Q: What does r2SCAN, quasi-harmonic to first order give for YRhB4 (No. 65)?
A: The average linear CTE at 300 K (r2SCAN) is 6.7 ×10⁻⁶ K⁻¹, the r2SCAN average linear TEC in the range 300–1000 K is 8.4 ×10⁻⁶ K⁻¹, the Grüneisen γ (300 K, r²SCAN) is 1.53, the thermal pressure coefficient αK_T at 300 K calculated with r²SCAN is 4.25 MPa/K, the r2SCAN lattice thermal expansion coefficient (1/a)(da/dT) at 300 K is 5.0 ×10⁻⁶ K⁻¹ and the α_b (300 K, r2SCAN) is 5.4 ×10⁻⁶ K⁻¹.

Q: What does r2SCAN+rVV10 give for K4Li3Be3(BF4)F12 (P3)?
A: The net spin moment is 0.00 μB/atom.

Task: estimate the a fit to the RPA's screening (on r2SCAN's bands) result for monoclinic Bi2O3.
Answer: inverse screening length μ 1.30 Å⁻¹

Task: estimate the PBE result for Li3NiCu2Al3 (P-62m).
Answer: E_form -0.24 eV per atom

Task: estimate the r2SCAN+rVV10, averaged at 300 K result for NaCdAs (P4/nmm).
Answer: mean hole effective mass m_h* 0.38 m₀

Q: What does PBEsol, from the optical spectrum give for Pt4Cd3Ge5 (No. 215) (wavelength: 633, thickness: 10)?
A: The conduction-electron plasma energy is 5.44 eV.

Q: What does r2SCAN+D4 give for Cu3Ga3Se4Br4 (No. 23)?
A: The net spin moment is 0.00 μB/atom.

Q: What does r2SCAN give for huntite-type NdAl3(BO3)4?
A: The E_form is -3.07 eV per atom.